Computed values

| Formula | System | Functional | Remark | O K-edge absorption onset at a cross section of 0.25 Mb [eV] | Centroid energy of the O K-edge absorption spectrum between 528 and 548 eV [eV] | E_peak (O K-edge XAS, peak 1 of 4) [eV] | O K-edge absorption peak energy (2nd of 4 peaks) [eV] | Position of the 3rd of 4 oxygen K-edge X-ray absorption peaks [eV] | O K-edge XANES peak energy (peak 4 of 4) [eV] |
|---|---|---|---|---|---|---|---|---|---|
| low-density amorphous InGaZnO₄ (5.24 g/cm³) | O atom (neighbours Ga at 1.86 Å (which has 3 O), In at 2.12 Å (5 O), In at 2.19 Å (5 O); 3.13 Å from the defect) at an O vacancy (charge 0; the missing O was bonded to 1 In, 1 Ga and 2 Zn; nearest metals Ga at 1.5 Å, In at 1.9 Å, Zn at 2.4 Å, Zn at 2.5 Å and Zn at 3.6 Å), spectral broadening 1 eV, measured ZnO peak used as the energy calibration standard | r2SCAN with half a core hole | such values missed their lab check; a learned potential made the glass | 531.03 | 538.32 | 533.4 | 535.4 | 537.3 | 541.0 |